r2SCAN+U run on Ca2ZrWO6 [P21/c] finished: rms vibrational amplitude of calcium along a single axis at T = 298 K = 0.085 Å, rms vibrational amplitude of zirconium along a single axis at T = 298 K = 0.058 Å, rms vibrational amplitude of tungsten along a single axis at T = 298 K = 0.053 Å, rms vibrational amplitude of oxygen along a single axis at T = 298 K = 0.084 Å
r2SCAN run on BaSc2(P2O7)2 [P-1] finished: shortest P–O distance = 1.50 Å, shortest Sc–O distance = 2.05 Å, shortest Ba–O distance = 2.82 Å